First-principles data

At the HSE06 ΔSCF level, a Si atom (bonded to 3 N at 1.76 to 1.78 Å; 1.8 Å from the defect's centre; 6.5 Å into the amorphous Si3N4 from the interface) at an N vacancy (charge -3; 6.2 Å into the amorphous Si3N4 from the interface) in a stack of SiO₂/Si₃N₄ (remark: atoms' shifts narrowly missed their lab check; one small model of the interface; not converged with the cell's size; the frozen core made Si's shifts 12% too large in test molecules) shows a Si 2p binding energy shift relative to the average inside the defect-free amorphous Si₃N₄ of -2.81 eV.
According to r²SCAN ΔSCF on HSE06 geometries, a Si atom (bonded to 3 O at 1.60 to 1.65 Å and 1 Cl at 2.01 Å; bonded to the added Cl; 4.6 Å into the amorphous SiO2 from the interface at the Si face (0001) of 4H-SiC) at a Si dangling bond (backed by three O) with added Cl (charge 0; 5.0 Å into the amorphous SiO2 from the interface at the Si face (0001) of 4H-SiC) in a stack of SiO₂ on 4H-SiC(0001) and (000-1) (remark: atoms' shifts narrowly missed their lab check; one small model of the interface; the frozen core made Si's shifts 12% too large in test molecules) has an EB(Si 2p, with defect) − EB(Si 2p, same atom without defect) of 0.71 eV.
At the r²SCAN ΔSCF on HSE06 geometries level, a Si atom (bonded to 2 Si at 2.31 to 2.34 Å and 1 Ge at 2.44 Å; 0.0 Å from the defect's centre; 0.7 Å into the Si0.75Ge0.25 from the interface) at a Si dangling bond (backed by two Si and one Ge, a centre of the Pb family) (charge -1; 0.7 Å into the Si0.75Ge0.25 from the interface) in a stack of SiO2 on Si0.75Ge0.25(001) strained to Si (remark: atoms' shifts narrowly missed their lab check; one small model of the interface; the alloy is an ordered stand-in; the frozen core made Si's shifts 12% too large in test molecules) shows an EB(Si 2p, with defect) − EB(Si 2p, same atom without defect) of -1.46 eV.
At the r²SCAN ΔSCF on HSE06 geometries level, a Si atom (bonded to 3 Si at 2.35 to 2.42 Å; 3.5 Å from the defect's centre; 6.8 Å into the Si from the other interface) at a Si vacancy (charge -2; 8.6 Å into the Si from the interface) in a stack of SiO2 on Si(110) (remark: atoms' shifts narrowly missed their lab check; one small model of the interface; the frozen core made Si's shifts 12% too large in test molecules) shows a Si 2p core-level shift relative to the mean binding energy inside defect-free Si of -1.06 eV.